Calculated properties

PBEsol on r2SCAN geometries predicts that K_Cu substitutional defect in amorphous Cu<sub>50</sub>Ta<sub>50</sub> (site-averaged) (remark: not checked against measurements; a learned potential made the glass; only 1 site gave a value; sites were chosen for an easy hop of the host's atom) has a hopping barrier to a neighbouring vacant Cu site of 0.24 eV.